DFT (r2SCAN) run on LaScZn8Ga4 [C2/m] finished: average distance from Sc to its 16 nearest neighbors = 3.264 Å, average distance from La to its 16 nearest neighbors = 3.268 Å